Calculated properties

DFT (r2SCAN) gives the B vacancy in boron nitride (BN) in No. 216 (spin-polarized, total moment 1 μB at charge state -2 and 0 μB at charge state -3) (remark: this method missed its lab check) a (2−/3−) charge transition level above the VBM of 3.01 eV and a (2−/3−) charge transition level below the CBM of 1.99 eV.
DFT (r2SCAN) gives a pair made of a Ni interstitial and an Al substitutional in diamond cubic elemental silicon in No. 227 (spin-polarized, total moment 1 μB at charge state 0 and 0 μB at charge state -1) (remark: this method missed its lab check) an acceptor ionization energy (0/−) of 0.40 eV and a (0/−) charge transition level below the CBM of 0.38 eV.
DD-r²SCAN gives a pair made of a N self-interstitial and Ge incorporated on the Ga sublattice in wurtzite gallium mononitride in No. 186 (spin-polarized, total moment 2 μB at charge state +2 and 1 μB at charge state +1) (remark: the pair isn't bound at some charges) a (2+/+) charge transition level above the VBM of 1.43 eV and a (2+/+) charge transition level below the CBM of 2.26 eV.
r²SCAN with HSE06 band edges predicts that Sc incorporated on the Be sublattice in wurtzite beryllium monoxide (remark: less sure for a partly filled d or f shell; a charge may not be stable; the host's gap may be too narrow; this method missed its lab check) has a (−/2−) charge transition level above the VBM of 8.80 eV and a (−/2−) charge transition level below the CBM of 0.76 eV.
DD-r²SCAN gives Mg on Ga's site next to a vacancy of Ga in zinc-blende GaP in F-43m (in its lowest form at each charge) (remark: the pair may not be bound; not checked against measurements) a (3−/4−) charge transition level above the VBM of 1.76 eV, a pressure coefficient of ε(-3/-4) − EV of 18 meV/GPa and a shift per unit pressure of the (-3/-4) trap depth measured from the conduction band edge, EC − ET of -36 meV/GPa.
r²SCAN+rVV10+SOC predicts that F on Te's site in free-standing monolayer 2H-MoTe2 (remark: such values missed their lab check) has a (−/2−) charge transition level above the VBM of 1.61 eV, a (−/2−) charge transition level below the CBM of -0.57 eV and a Fermi-level position of the -1/-2 charge-state transition, with the vacuum level as zero of -3.33 eV.
hybrid DFT (HSE06) predicts that Ag on Sn's site in rutile SnO2 in P42/mnm (net spin 2 μB at charge -1 and 1 μB at charge -2) has a (−/2−) charge transition level above the VBM of 2.77 eV and a (−/2−) charge transition level below the CBM of 0.09 eV.
hybrid DFT (HSE06) predicts that K incorporated on the La sublattice in A-type lanthanum sesquioxide (remark: r2SCAN misplaces the host's 4f levels; the host's gap may be too narrow) has a (0/2−) charge transition level above the VBM of 1.17 eV and a (0/2−) charge transition level below the CBM of 4.07 eV.
DFT (r2SCAN) gives Ru on Ge's site in rutile GeO2 in P42/mnm (net spin 2 μB at charge 0 and 1 μB at charge -1) (remark: this method missed its lab check) an acceptor ionization energy (0/−) of 2.27 eV and a (0/−) charge transition level below the CBM of 0.23 eV.
HISS gives Mg on Si's site next to interstitial C in 4H-SiC in P63mc (on the quasi-cubic site of Si, net spin 1 μB at charge +1 and 0 μB at charge 0, in a metastable form at charge +1) (remark: this method missed its lab check) a (+/0) charge transition level above the VBM of 0.47 eV and a donor ionization energy (+/0) of 3.21 eV.
hybrid DFT (HSE06) predicts that Sr incorporated on the Ga sublattice in CuAu-ordered AlGaAs2 in No. 115 (alloy with ordered site occupancies) (remark: may be too deep; a lower state may be missing; a less sure level; not checked against measurements) has a (+/0) charge transition level above the VBM of 0.14 eV, a donor ionization energy (+/0) of 1.71 eV, an acceptor ionization energy (0/−) of 0.50 eV and a (0/−) charge transition level below the CBM of 1.34 eV.
DFT (r2SCAN) predicts that Sn on Ga's site next to a vacancy of Ga in zinc-blende GaAs in F-43m (net spin 1 μB at charge -1 and 0 μB at charge -2) (remark: depends on the cell's size; this method missed its lab check) has a (−/2−) charge transition level above the VBM of 0.37 eV and a (−/2−) charge transition level below the CBM of 0.59 eV.
DFT (r2SCAN) predicts that a pair made of Sn incorporated on the Si sublattice and S incorporated on the O sublattice in α-quartz silicon(IV) oxide (spin-polarized, total moment 1 μB at charge state +3 and 0 μB at charge state +2, not the lowest-energy structure but a metastable one at charge state +2) (remark: it has rearranged away from the named sites; one charge is never the lowest (negative U); an unsure charge correction; this method missed its lab check) has a (3+/2+) charge transition level above the VBM of 0.80 eV and a (3+/2+) charge transition level below the CBM of 5.81 eV.
r²SCAN+rVV10+SOC predicts that Ni interstitial within a freestanding 1T-SnS2 monolayer (remark: the same atoms are lower as another defect; a charge between them is left out, and may be lower; such values missed their lab check) has a (2+/0) charge transition level above the VBM of 0.38 eV.
DD-r²SCAN predicts that Te incorporated on the O sublattice in sapphire (aluminum(III) oxide) (spin-polarized, total moment 0 μB at charge state +6 and 1 μB at charge state +5) (remark: it has rearranged away from the named sites; the same atoms are lower as another defect; an unsure charge correction) has a (6+/5+) charge transition level above the VBM of 2.32 eV and a (6+/5+) charge transition level below the CBM of 7.83 eV.
r²SCAN with HSE06 band edges gives Fe incorporated on the Al sublattice in Al3GaP4 in No. 215 (alloy with ordered site occupancies) (remark: less sure for a partly filled d or f shell; this method missed its lab check) an acceptor ionization energy (0/−) of 1.35 eV and a (0/−) charge transition level below the CBM of 0.95 eV.
DFT (r2SCAN) predicts that a pair made of the Ga vacancy and Ti incorporated on the Ga sublattice in monoclinic gallium sesquioxide (charge-state-specific ground-state geometry) (remark: the spin is unsure; one charge would lose its carrier to a band; not checked against measurements) has a (+/0) charge transition level above the VBM of -0.08 eV, a pressure coefficient of ε(+1/0) − EV of -18 meV/GPa and a shift per unit pressure of the (+1/0) trap depth measured from the conduction band edge, EC − ET of 63 meV/GPa.
r²SCAN with HSE06 band edges predicts that Ce incorporated on the Ta sublattice in ferroelectric strontium bismuth tantalum oxide (remark: less sure for a partly filled d or f shell; the host's gap is unsure; not checked against measurements) has a (+/−) charge transition level above the VBM of 1.05 eV and a (+/−) charge transition level below the CBM of 2.72 eV.
DFT (r2SCAN) gives a pair made of a P-on-In antisite defect and Cd incorporated on the In sublattice in zinc-blende indium monophosphide in No. 216 (charge-state-specific ground-state geometry) a (+/0) charge transition level above the VBM of 0.92 eV, a pressure coefficient of ε(+1/0) − EV of 24 meV/GPa and a shift per unit pressure of the (+1/0) trap depth measured from the conduction band edge, EC − ET of 61 meV/GPa.
DD-r²SCAN gives a pair made of a H interstitial and In incorporated on the Hf sublattice in baddeleyite-type hafnium(IV) oxide (charge-state-specific ground-state geometry) (remark: the pair may not be bound; not checked against measurements) a (0/2−) charge transition level above the VBM of 4.84 eV, a pressure coefficient of ε(0/-2) − EV of 19 meV/GPa and a shift per unit pressure of the (0/-2) trap depth measured from the conduction band edge, EC − ET of -11 meV/GPa.
DD-RSH-CAM gives Li on Al's site in YAG (Y3Al5O12) in Ia-3d (on the 24d site with 4 O neighbours at a mean 1.77 Å) (remark: the host's gap may be too wide) a (+/−) charge transition level above the VBM of 2.82 eV, a (+/−) charge transition level below the CBM of 5.26 eV, a (−/2−) charge transition level above the VBM of 3.01 eV and a (−/2−) charge transition level below the CBM of 5.07 eV.
r²SCAN+rVV10+SOC gives substitutional Sb on the Se site in freestanding 1T-SnSe2 monolayer (remark: depends on the cell's size; such values missed their lab check) an acceptor ionization energy (0/−) of 1.02 eV, a (0/−) charge transition level below the CBM of 0.05 eV and a Fermi-level position of the 0/-1 charge-state transition, with the vacuum level as zero of -5.27 eV.
hybrid DFT (HSE06) gives a C interstitial in sphalerite (zinc monosulfide) (remark: a lower state may be missing; the host's gap may be too narrow; this method missed its lab check) a (+/0) charge transition level above the VBM of 1.42 eV, a donor ionization energy (+/0) of 1.96 eV, an acceptor ionization energy (0/−) of 2.54 eV, a (0/−) charge transition level below the CBM of 0.84 eV, a (−/2−) charge transition level above the VBM of 3.05 eV and a (−/2−) charge transition level below the CBM of 0.32 eV.
r²SCAN with HSE06 band edges gives Ni incorporated on the Y sublattice in trigonal yttrium oxide fluoride (remark: less sure for a partly filled d or f shell; an unsure finite-size correction; the carriers may be the host's own; a charge may not be stable; the host's gap may be too narrow; this method missed its lab check) a (2−/3−) charge transition level above the VBM of 6.22 eV and a (2−/3−) charge transition level below the CBM of 0.42 eV.